Simulation summary

## Mn6Zn2CN in P4/mmm
DFT-r2SCAN results
unscreened Drude plasma energy: 3.14 eV
lowest unscreened intraband plasma energy over electric-field directions: 2.65 eV
lowest plasmon frequency: 15.07 eV
solar-weighted absorptance of an optically thick sample: 51 %
visible light transmission (VLT) through a 10 nm film: 26 %
spectral width of the hyperbolic regime: 0.00 eV

## Sr<sub>2</sub>MgSn<sub>2</sub> in No. 12
DFT-r2SCAN results
real part of the dielectric function at 633 nm: 13
imaginary permittivity ε″ at 633 nm: 19

## CoIr in Pmmn
DFT-r2SCAN results
elastic stiffness C44: 89.3 GPa
elastic stiffness C55: 121 GPa
elastic stiffness C66: 152 GPa

## Ca<sub>3</sub>MgRh<sub>8</sub> in No. 160
DFT-r2SCAN results
average atomic basin volume of calcium from Bader analysis: 12.4 Å³
average atomic basin volume of magnesium from Bader analysis: 6.4 Å³
average atomic basin volume of rhodium from Bader analysis: 20.3 Å³

## BaAgInSn<sub>2</sub> in No. 107
DFT-r2SCAN results
average net Bader charge per Ba atom: 1.28 e
average net Bader charge per Ag atom: -0.55 e
average net Bader charge per In atom: -0.16 e
average net Bader charge per Sn atom: -0.29 e

## Al<sub>2</sub>(SeO<sub>3</sub>)<sub>3</sub> in No. 176
r²SCAN + spin-orbit coupling results
spin-splitting energy ΔE (VB): 0.00 meV
coefficient α of the SOC-induced valence-band spin splitting: 0.00 eV Å
conduction-band spin splitting: 0.00 meV
spin-splitting parameter α of the conduction band: 0.00 eV Å

## YNi<sub>2</sub>AsN in No. 63
DFT-r2SCAN results
Y 4d projected DOS at the Fermi level (states/eV per Y atom): 0.18
Ni 3d projected DOS at the Fermi level (states/eV per Ni atom): 0.86
As 4s projected DOS at the Fermi level (states/eV per As atom): 0.045
As 4p projected DOS at the Fermi level (states/eV per As atom): 0.51
N 2p projected DOS at the Fermi level (states/eV per N atom): 0.32

## Y2BiFeO7 in Imma
r²SCAN+U shifted to the HSE06 gap results
calculated excess of the optical onset over the energy gap: 0.54 eV
direct optical absorption onset E<sub>onset</sub> at 10 μm⁻¹: 2.65 eV
direct contribution to the absorption coefficient at 589 nm: 0.00 per μm
ideal solar cell efficiency η (thickness L = 0.5 μm, direct absorption): 10.3 %

## RbSnAs in No. 186
r²SCAN+rVV10 results
effective mass of holes in the a–b plane: 1.3 m_0
hole eff. mass (c direction): 0.15 m_0

## CaRhGe in P4/nmm
DFT-r2SCAN results
ω<sub>p</sub>: 3.76 eV
root-mean-square Fermi velocity: 4.79 ×10⁵ m/s
ρ<sub>0</sub> × λ: 17.2 ×10⁻¹⁶ Ω m²
plasma frequency along the direction where it is lowest: 3.65 eV
largest principal plasma frequency: 3.81 eV
product of bulk resistivity and mean free path (ρ<sub>0λ</sub>) along the optimal axis: 16.3 ×10⁻¹⁶ Ω m²

## Hf3Co2Zn3 in P-62m
DFT-r2SCAN results
size of the Co NMR quadrupolar coupling C<sub>Q</sub>: 65.2 MHz
highest-frequency Co NQR line: 14.0 MHz
zinc electric field gradient (V<sub>zz</sub>): -4.61 ×10²¹ V/m²
η of the EFG at Zn: 0.87
size of the Zn NMR quadrupolar coupling C<sub>Q</sub>: 13.6 MHz
highest-frequency Zn NQR line: 3.67 MHz

## ScCrIr2Sb2 in Pmn21
DFT-r2SCAN results
N(E<sub>F</sub>): 0.61 per eV per atom

## Ti<sub>8</sub>CoCu<sub>3</sub> in No. 123
DFT-r2SCAN results
N(E<sub>F</sub>): 0.54 per eV per atom

## Ba<sub>2</sub>SrMg<sub>2</sub> in No. 65
DFT-r2SCAN results
remark: elastically unstable
elastic stiffness C11: 23.3 GPa
elastic stiffness C12: 10.7 GPa
elastic stiffness C13: 6.8 GPa
elastic stiffness C22: 22.3 GPa
elastic stiffness C23: 4.4 GPa
elastic stiffness C33: 22.7 GPa

## Eu<sub>2</sub>MgReO<sub>6</sub> in No. 14
DFT-r2SCAN results
unsigned on-site spin magnetic moment (Eu, w/ SOC): 6.39 Bohr magnetons
unsigned on-site spin magnetic moment (Re, w/ SOC): 0.84 Bohr magnetons
total spin magnetic moment with spin-orbit coupling: 14.90 μB per formula unit

## Mg<sub>3</sub>RuPd<sub>2</sub>In<sub>3</sub> in No. 189
DFT-r2SCAN results
size of the Ru NMR quadrupolar coupling C<sub>Q</sub>: 7.52 MHz
highest-frequency Ru NQR line: 2.26 MHz
palladium electric field gradient (V<sub>zz</sub>): 0.64 ×10²¹ V/m²
η of the EFG at Pd: 0.00
size of the Pd NMR quadrupolar coupling C<sub>Q</sub>: 10.1 MHz
highest-frequency Pd NQR line: 3.04 MHz

## C<sub>26</sub>H<sub>48</sub>Cl<sub>2</sub>P<sub>2</sub>Pd in No. 1
r²SCAN+rVV10 results
elastic stiffness C24: 0.1 GPa
elastic stiffness C25: 0.1 GPa
elastic stiffness C26: 0.7 GPa
elastic stiffness C34: -1.5 GPa
elastic stiffness C35: 1.2 GPa
elastic stiffness C36: -0.3 GPa

## BaZn<sub>3</sub>Sn<sub>3</sub> in No. 166
DFT-r2SCAN results
N(E<sub>F</sub>): 0.37 per eV per atom

## Sr<sub>2</sub>Rh<sub>3</sub>PtSb<sub>4</sub> in No. 115
DFT-r2SCAN results
ε<sub>2</sub>^inter(3 eV): 6.4
ε<sub>2</sub>^inter(5 eV): 7.1

## NiAlP in No. 216
DFT-r2SCAN results
average atomic basin volume of nickel from Bader analysis: 15.4 Å³
average atomic basin volume of aluminum from Bader analysis: 5.2 Å³
average atomic basin volume of phosphorus from Bader analysis: 19.4 Å³

## Bi7Sb in Cm
r²SCAN+rVV10 results
formation energy per atom: 0.00 eV/atom

## Y4MgRh in F-43m
DFT-r2SCAN results
cell volume per atom: 27.3 Å³/atom

## YMnO3 in P21/c
DFT-HSE06 results
largest unsigned sphere-projected magnetic moment among manganese sites: 3.30 Bohr magnetons
observed: YMnO3 (hexagonal, P63cm): ordered moment = 3.3 μB (for Mn, 10 K, neutron powder diffraction)

## Ti2Cu2AuZn2 in R-3m
DFT-r2SCAN results
cell volume per atom: 14.3 Å³/atom

## C<sub>4</sub>H<sub>6</sub>FeO<sub>6</sub> in No. 19
r²SCAN+U+rVV10 shifted to the HSE06 gap results
direct optical absorption onset E<sub>onset</sub> at 1 μm⁻¹: 3.76 eV
calculated excess of the optical onset over the energy gap: 0.01 eV
direct optical absorption onset E<sub>onset</sub> at 10 μm⁻¹: 6.41 eV
direct contribution to the absorption coefficient at 589 nm: 0.00 per μm
ideal solar cell efficiency η (thickness L = 0.5 μm, direct absorption): 0.4 %

## SrRuSi<sub>3</sub> in No. 107
DFT-r2SCAN results
average atomic basin volume of strontium from Bader analysis: 16.8 Å³
average atomic basin volume of ruthenium from Bader analysis: 22.0 Å³
average atomic basin volume of silicon from Bader analysis: 17.3 Å³

## Y3Rh4In4 in Immm
DFT-r2SCAN results
reflectivity at 450 nm: 56 %
reflectivity at 550 nm: 61 %
reflectivity at 633 nm: 59 %
reflectivity at 650 nm: 58 %

## Ba<sub>2</sub>Ga in No. 139
r²SCAN+rVV10 results
average atomic basin volume of barium from Bader analysis: 40.2 Å³
average atomic basin volume of gallium from Bader analysis: 47.5 Å³

## Ti4SnC2Bi in P-6m2
DFT-r2SCAN results
formation energy per atom: -0.69 eV/atom

## MgPaF6 in I4/m
DFT-HSE06 results
calculated direct band gap: 3.90 eV

## LaPtCuIn<sub>5</sub> in No. 44
DFT-r2SCAN results
cell volume per atom: 22.7 Å³/atom

## CsBrF2 in R-3m
r²SCAN shifted to the HSE06 gap results
direct optical absorption onset E<sub>onset</sub> at 1 μm⁻¹: 6.91 eV
calculated excess of the optical onset over the energy gap: 2.00 eV
direct optical absorption onset E<sub>onset</sub> at 10 μm⁻¹: 7.12 eV
direct contribution to the absorption coefficient at 589 nm: 0.00 per μm
ideal solar cell efficiency η (thickness L = 0.5 μm, direct absorption): 0.0 %